SmSbTe (P4/nmm, tetragonal)
functional: hybrid DFT (HSE06)
theoretical electronic band gap: 0.00 eV

L10 PdZn (P4/mmm), +2% uniaxial strain along [100]
functional: DFT (r2SCAN)
theoretical electronic band gap: 0.00 eV

CdMnPI (Cm, monoclinic), +2% biaxial strain in the (001) plane, other dimensions held
functional: DFT (LDA)
theoretical electronic band gap: 0.00 eV

ordered In₀.₁₂₅Ga₀.₈₇₅N (P3m1, trigonal)
functional: PBE0@PBE
theoretical electronic band gap: 2.76 eV

B₂NSb (P3m1, trigonal)
functional: DFT-PBEsol
theoretical electronic band gap: 0.00 eV

Cd₂ZnS₃ (I4̄m2, tetragonal)
functional: DFT (r2SCAN)
theoretical electronic band gap: 1.71 eV

Cs₂HgCl₄ (P2₁, monoclinic), -0.8% biaxial strain in the (010) plane
functional: HSE06@PBE
theoretical electronic band gap: 4.38 eV

NaScHf2O6 (I-42m)
functional: PW91
theoretical electronic band gap: 3.08 eV

ordered Si₁.₅Ge₁.₅N₄ (Pm, monoclinic), +0.75% biaxial strain in the (010) plane
functional: DFT-PBEsol
theoretical electronic band gap: 3.03 eV

TiMo₃CN₃ (P3m1, trigonal), -0.75% biaxial strain in the (11-20) plane
functional: DFT-PBE
theoretical electronic band gap: 0.00 eV

ordered Mo₀.₇₅W₀.₂₅S₂, nanosheet, +0.8% biaxial strain in its plane
functional: HSE06@PBE
theoretical electronic band gap: 2.07 eV

BaAl₂HfO₆ (R32, rhombohedral)
functional: PBE+U
theoretical electronic band gap: 3.29 eV